Simulation summary

Ag2ClBr(100) surface (Fmm2), 5.6 Å slab; DFT (PBEsol); EA: 4.15 eV
BeZn2Te3 (Imm2), (100) surface, 6.3 Å film; r²SCAN+rVV10; EA: 3.67 eV
In2AlNP2 (Imm2), (010) surface, 9.8 Å film; DFT (LDA); EA: 4.62 eV
RhBr3 (C2/m), sheet, 4 layers; DFT (r2SCAN); EA: 4.73 eV
BaAuSbSe3(010) surface (P21/m), 4.1 Å slab; hybrid DFT (HSE06); EA: 4.19 eV
Cd5S2Se3(11-20) surface (R3m), 4.2 Å slab; hybrid DFT (HSE06); EA: 3.52 eV
MnTe2S6 (C2/m), nanosheet, 2 monolayers; hybrid DFT (HSE06); EA: 5.71 eV
MgSnGe2O6 (R3), nanosheet, layer count 1; HISS (remark: doubtful); EA: 1.79 eV
BaGaAlTe4(100) surface (P4/nbm), 4.2 Å slab; DFT (LDA); EA: 3.53 eV
Sc2InN3(001) surface (Cmcm), 6.8 Å slab; DFT (r2SCAN); EA: 2.39 eV
SnGeSeTe (R3m), (010) surface, 4.2 Å film; DFT (LDA); EA: 4.16 eV
KAg2VO4(100) surface (I-42m), 5.8 Å slab; hybrid DFT (HSE06); EA: 3.35 eV
AuCoF6, Ni(Co) center in a sheet, 1 in every 4 substituted; DFT (PBEsol); EA: 7.50 eV
VSn2Se6 (C2/m), nanosheet, 2 monolayers; r²SCAN+D3(BJ); EA: 5.83 eV
Ga3AlN2P2(11-20) surface (R3m), 5.3 Å slab; hybrid DFT (HSE06); EA: 4.18 eV
CsAuSe2S(001) surface (C2/c), 14.1 Å slab; DFT (PBEsol); EA: 3.40 eV
copper gallium telluride (CuGaTe2) (P3m1), (11-20) surface plane, 8.5 Å slab; DFT (PBEsol); EA: 4.05 eV
PtSnMoS6 (P312), nanosheet, 2 monolayers; rVV10; EA: 5.57 eV
HgIn2PbCl4(010) surface (C2/m), 6.5 Å slab; DFT (r2SCAN); EA: 3.55 eV
BaLaNO(100) surface (Pca21), 3.7 Å slab; hybrid DFT (HSE06); EA: 1.07 eV
CdHgS2(100) surface (P-4m2), 14.5 Å slab; HISS; EA: 4.60 eV
TaVO5(100) surface (P4/n), 6.8 Å slab; hybrid DFT (HSE06); EA: 4.64 eV
La2ZnPtO6(11-20) surface (R-3), 8.5 Å slab; hybrid DFT (HSE06); EA: 4.22 eV
BaAu2SnS4 (I222), (010) surface, 7.7 Å film; DFT (PBEsol); EA: 4.13 eV